We ran r2SCAN meta-GGA on strontium gold oxide (SrAu₂O₂) in No. 141 and found that its ΔE_f is -1.23 eV atom⁻¹.

We ran r²SCAN+rVV10 and r²SCAN on Li₃(TeO₃)(OH) in No. 11 and found that its position of the strongest infrared absorption band is 462 cm⁻¹, its IR intensity of the most intense mode is 722 km/mol, its total IR intensity is 4040 km/mol and its maximum polar-mode LO frequency ω_LO is 3783 cm⁻¹.

When yttrium chromium oxide (YCrO₃) in No. 167 is calculated with r²SCAN+U (remark: has imaginary modes), the minimum phonon frequency (negative if imaginary) is -81 cm⁻¹ and the highest phonon frequency ω_max is 755 cm⁻¹.

We ran r²SCAN+SOC on hole transport in potassium lithium tantalum oxide (KLi₆TaO₆) in No. 166 and found that its S at carrier concentration 1e+18 cm⁻³ and T = 600 K is 712 μV/K, its S at carrier concentration 1e+19 cm⁻³ and T = 600 K is 514 μV/K, its S at carrier concentration 1e+20 cm⁻³ and T = 600 K is 321 μV/K and its S at carrier concentration 1e+21 cm⁻³ and T = 600 K is 166 μV/K.